Computed values

## gaseous CoCp(CO)(NCMe)⁺, doublet, cation of: (acetonitrile)(carbonyl)(cyclopentadienyl)cobalt
ωB97M-V//ωB97X-D3(BJ) results
electronic energy difference E(quartet) − E(doublet): 0.47 eV